Simulation summary

Formula, Case, Theory, Remark, Co 2p3/2 CLS relative to the substrate component [eV], "Co 2p3/2 CLS in the initial-state approximation, relative to the substrate peak [eV]", Final-state relaxation term in BE(Co 2p3/2) − BE(substrate Co 2p3/2) [eV]
uncovered (0001) face of cobalt, "surface Co atom (bonded to 9 Co, and to Mo of the adsorbate; level with the adsorbate-free surface's top heavy atom) beside reacted Mo(CO)6 (split into C5MoO5 (on Co) and CO (on Co)), coverage 1.19 per nm²", r²SCAN ΔSCF on r²SCAN+rVV10 geometries, "its lab check passed, but had no case like this; other products may be lower; about the mean of a spin-split line", -0.02, 0.05, -0.07